DFT results

| Crystal | System | Method | Remark | Mean ICOHP of the intact Si–Si back bonds before modification, for surface Si bonded to 1 Cl of the added atoms [eV] | ICOHP_avg,after of retained Si–Si back bonds for surface Si coordinated by 1 added Cl [eV] |
|---|---|---|---|---|---|
| Si(111), with one H on each top Si atom, after replacing 7.8 H per nm² by Cl | 1.15 nm² cell | r²SCAN+rVV10 | from a provisional projection | -5.55 | -5.52 |